monoclinic BeNi2Si(100) slab (No. 4), spin-unpolarized by r2SCAN → specific surface energy 2.03 J m⁻²
rhombohedral Br3CCs4N(01-12) slab (No. 160) by r2SCAN → specific surface energy 0.15 J m⁻²
LuVRu4Sn2 (P4/mmm), (112) surface by r2SCAN → specific surface energy 1.96 J m⁻²
orthorhombic NaO3Ru(110) slab (No. 62) by r2SCAN → specific surface energy 1.16 J m⁻²
tetragonal Co4Pt(100) slab (No. 87) by r2SCAN → specific surface energy 2.29 J m⁻²
orthorhombic MnPdPt(013) slab (No. 62) by r2SCAN → specific surface energy 1.68 J m⁻²
tetragonal Si3TiW4(411) slab (No. 140) by r2SCAN → specific surface energy 2.64 J m⁻²
tetragonal Li5SbTe(111) slab (No. 109) by r2SCAN+rVV10 → specific surface energy 0.54 J m⁻²